First-principles data

Formula & Case & Functional & Remark & Hole-capture cross section of the -1 charge state at 300 K, direct multiphonon process [cm²] \\
\hline
baddeleyite-type HfO2 & substitutional Au on the Hf site (AuHf), net spin 1 μB at charge 0 and 0 μB at charge -1 & HISS + one-dimensional multiphonon theory with HSE06 coupling & one charge is never the lowest (negative U); the host also self-traps holes; from an extrapolated curve; such values missed their lab check badly, and real capture can be far faster & 1e-14 \\